Simulation summary

Compound  Symmetry  Case  Method  Remark  Result  lab value
cubic Co-Ni compound CoNi₇  Fm3̄m  under biaxial strain of -1% in the (001) plane  GGA-PBEsol  -  reflectance at 589 nm 68.92 %; n(589 nm) 2.431; imaginary refractive index (589 nm) 4.417; n(193 nm) 1.056; imaginary refractive index (193 nm) 2.183  -
tetragonal W-Ni-Al-Ga compound WNi₃AlGa  P4mm  -  MS-PBEl  -  reflectance at 589 nm 48.62 %; n(589 nm) 3.271; imaginary refractive index (589 nm) 2.688; n(193 nm) 1.890; imaginary refractive index (193 nm) 2.585  -
tetragonal ordered Zr₀.₈Ti₀.₂In  P4/mmm  -  TASK  -  reflectance at 589 nm 45.51 %; n(589 nm) 3.060; imaginary refractive index (589 nm) 2.445; n(193 nm) 1.554; imaginary refractive index (193 nm) 2.825  -
tetragonal Hf-Rh-In compound HfRhIn₅  P4/mmm  -  WC  -  reflectance at 589 nm 54.55 %; n(589 nm) 3.221; imaginary refractive index (589 nm) 3.245; n(193 nm) 0.824; imaginary refractive index (193 nm) 2.410  -
orthorhombic Al₂As₃In₂N  Cmmm  -  r²SCAN  -  reflectance at 589 nm 38.47 %; n(589 nm) 3.370; n(193 nm) 1.233; imaginary refractive index (193 nm) 2.373  -
1T-PdSe₂  -  +2% strain along [11̄00], no Poisson relaxation  DFT-LDA  -  reflectance at 589 nm 69.09 %; n(589 nm) 2.724; imaginary refractive index (589 nm) 4.624; n(193 nm) 1.807; imaginary refractive index (193 nm) 1.118  -
tetragonal B₂In₃P₅  P4/mmm  -  r²SCAN  -  reflectance at 589 nm 74.46 %; n(589 nm) 2.826; imaginary refractive index (589 nm) 5.443; n(193 nm) 0.622; imaginary refractive index (193 nm) 2.287  -
trigonal KCoGaF₆ (potassium cobalt gallium fluoride)  P312  -  GGA-PBEsol  -  reflectance at 589 nm 3.986 %; n(589 nm) 1.499; imaginary refractive index (589 nm) 0.002; n(193 nm) 1.662; imaginary refractive index (193 nm) 0.265  -
C40 Si₂Ta  -  -  GGA-PBEsol  -  reflectance at 589 nm 50.50 %; n(589 nm) 5.032; imaginary refractive index (589 nm) 2.068; n(193 nm) 1.924; imaginary refractive index (193 nm) 3.426  refractive index 3.607
cubic SrNbF₆ (strontium niobium fluoride)  Fm3̄m  -3.6% [110] uniaxial strain  r²SCAN  -  reflectance at 589 nm 2.767 %; n(589 nm) 1.399; imaginary refractive index (589 nm) 0.003; imaginary refractive index (193 nm) 0.005  -
monoclinic HfZr₂Pt₄As₄ (hafnium zirconium platinum arsenide)  Pm  -  GGA-PBEsol  -  reflectance at 589 nm 51.30 %; n(589 nm) 3.982; imaginary refractive index (589 nm) 2.808; n(193 nm) 2.111; imaginary refractive index (193 nm) 2.157  -
monoclinic SbSe₃Te  P2₁/m  -  r²SCAN  -  reflectance at 589 nm 37.71 %; n(589 nm) 2.537; imaginary refractive index (589 nm) 1.945; n(193 nm) 1.263; imaginary refractive index (193 nm) 1.566  -
BaSrO4  C2/m  at 4 GPa  GW (G0W0 from HSE06)  -  reflectance at 589 nm 8.464 %; n(589 nm) 1.821; imaginary refractive index (589 nm) 0.000; n(193 nm) 2.099; imaginary refractive index (193 nm) 0.121  -
hexagonal HgSeSnTe  P6₃mc  3 GPa  rev-vdW-DF2  -  reflectance at 589 nm 41.02 %; n(589 nm) 3.866; imaginary refractive index (589 nm) 1.594; n(193 nm) 1.139; imaginary refractive index (193 nm) 2.026  -
alpha-AuTi  -  under biaxial strain of -1.5% in the (110) plane  r²SCAN  -  reflectance at 589 nm 55.44 %; n(589 nm) 3.678; imaginary refractive index (589 nm) 3.337; n(193 nm) 1.408; imaginary refractive index (193 nm) 2.475  -
rhombohedral AlB₅N₄Sb₂  R3  -  r²SCAN  -  reflectance at 589 nm 27.65 %; n(589 nm) 3.151; imaginary refractive index (589 nm) 0.434; n(193 nm) 2.282; imaginary refractive index (193 nm) 1.611  -
orthorhombic Ti-Al compound TiAl₂  Cmmm  applied [001]–[010] shear of +6.75%  DFT-LDA  -  reflectance at 589 nm 54.34 %; n(589 nm) 3.120; imaginary refractive index (589 nm) 3.219; n(193 nm) 1.284; imaginary refractive index (193 nm) 3.071  -
rhombohedral S₆Se₂TiW₃  R3̄m  -  r²SCAN  doubtful: two programs disagree under PBEsol  reflectance at 589 nm 27.06 %; imaginary refractive index (589 nm) 1.421; imaginary refractive index (193 nm) 1.818  -
SnMgSe2  Pmmn  -  rev-vdW-DF2  -  reflectance at 589 nm 49.93 %; n(589 nm) 4.013; n(193 nm) 1.577; imaginary refractive index (193 nm) 1.624  -
Pd5AgP  P4/mmm  -  TASK  -  reflectance at 589 nm 56.47 %; n(589 nm) 2.513; imaginary refractive index (589 nm) 3.279; n(193 nm) 1.262; imaginary refractive index (193 nm) 1.375  -
tetragonal Hf-Zr-Rh compound Hf₄ZrRh  P4/mmm  +1% strain along [001], no Poisson relaxation  DFT-LDA  -  reflectance at 589 nm 55.73 %; n(589 nm) 3.291; imaginary refractive index (589 nm) 3.365; n(193 nm) 1.174; imaginary refractive index (193 nm) 2.260  -
Zr2Al3  Fdd2  -3% biaxial strain in the (001) plane  GGA-PBEsol  -  reflectance at 589 nm 52.70 %; n(589 nm) 3.675; imaginary refractive index (589 nm) 3.037; n(193 nm) 1.537; imaginary refractive index (193 nm) 2.824  -
Ca4HfPtO8  P2/m  -4.5% biaxial strain in the (010) plane  GGA-PBEsol  -  reflectance at 589 nm 17.76 %; n(589 nm) 2.456; imaginary refractive index (589 nm) 0.014; n(193 nm) 2.399; imaginary refractive index (193 nm) 1.113  -
CdZnSiO4  P2/m  -  HSE06+BSE  -  reflectance at 589 nm 12.22 %; n(589 nm) 2.075  -
MnP-type IrSi  -  -  MN15-L  -  reflectance at 589 nm 34.84 %; n(589 nm) 3.580; imaginary refractive index (589 nm) 1.000; n(193 nm) 2.653; imaginary refractive index (193 nm) 2.086  -
InBiSb2S3Te3  Pm  -  r²SCAN  -  reflectance at 589 nm 53.84 %; n(589 nm) 5.049; imaginary refractive index (589 nm) 2.676; n(193 nm) 1.180; imaginary refractive index (193 nm) 1.499  -
MnNi7  P-6m2  -  r²SCAN  -  reflectance at 589 nm 64.37 %; n(589 nm) 2.309; imaginary refractive index (589 nm) 3.870; n(193 nm) 0.854; imaginary refractive index (193 nm) 1.919  -
trigonal CsInBiH (cesium indium bismuth hydride)  P3m1  under biaxial strain of -1% in the (0001) plane  HSE  -  reflectance at 589 nm 24.78 %; n(589 nm) 2.898; imaginary refractive index (589 nm) 0.467; n(193 nm) 1.212; imaginary refractive index (193 nm) 1.738  -
cubic Bi₂Ir₂O₇ (bismuth iridium oxide)  Fd3̄m  -  r²SCAN  -  reflectance at 589 nm 10.76 %; n(589 nm) 1.890; imaginary refractive index (589 nm) 0.345; n(193 nm) 1.777; imaginary refractive index (193 nm) 1.923  -
tetragonal Pd-Al compound Pd₃Al  I4/mmm  -  r²SCAN  -  reflectance at 589 nm 61.28 %; n(589 nm) 2.829; imaginary refractive index (589 nm) 3.816; imaginary refractive index (193 nm) 1.461  -
trigonal Mo₃CrAl₂C₂ (molybdenum chromium aluminum carbide)  P3m1  applied [11̄00]–[112̄0] shear of +2.25%  GGA-PBEsol  -  reflectance at 589 nm 40.83 %; n(589 nm) 3.237; imaginary refractive index (589 nm) 1.982; n(193 nm) 2.006; imaginary refractive index (193 nm) 2.844  -
Ti4InSn  P-6m2  -  r²SCAN  -  reflectance at 589 nm 54.95 %; n(589 nm) 3.324; imaginary refractive index (589 nm) 3.289; n(193 nm) 1.846; imaginary refractive index (193 nm) 2.349  -